Calculated properties

substitutional ruthenium impurity at the Σ5 (310)[001] symmetric tilt grain boundary in face-centered cubic copper, one Ru atom per 0.20 nm² of boundary, pulled along its normal at 0 K with the lateral lattice held, 40-site bicrystal 3.6 Å across at its narrowest with boundaries 12 Å apart, strain counted from the clean bicrystal's length, tension positive / PBEsol (remark: not fully relaxed) / normal stress at 18% strain: 13.7 GPa
Th substituting for Ir at the Σ9 (221)[1-10] symmetric tilt grain boundary in fcc Ir, one Th atom per 0.45 nm² of boundary, pulled along its normal at 0 K with the lateral lattice held, 76-site bicrystal 5.4 Å across at its narrowest with boundaries 13 Å apart, strain counted from the clean bicrystal's length, tension positive / PBEsol (remark: a rearranged structure's, as it has already given way in part) / normal stress at 9% strain: 18.2 GPa / normal stress at 12% strain: 19.3 GPa / normal stress at 15% strain: 23.3 GPa / normal stress at 15.75% strain: 23.7 GPa / normal stress at 16.5% strain: 23.2 GPa